r2SCAN run on pseudobrookite Ga2TiO5 finished: density = 5.00 g/cm³, energy above competing phases = 43 meV/atom, cohesive energy = 5.58 eV/atom